First-principles data

According to r2SCAN+rVV10, the reaction C2F3O2* + H2 → CF3COOH + H* at a full inhibitor layer of CF3COOH (bound by CF3COOH + OH* → C2O2F3* + H2O; 0.7 per nm²) on methylated amorphous SiO2 (a model of SiOCH), with 2.8 Si-CH3 and 1.4 OH per nm² (1.45 nm² cell) (remark: one patch of a glass that a learned potential made; the slab may have a lower form) has a Bader charge of the reacting Si atom at the transition state of 3.30 e.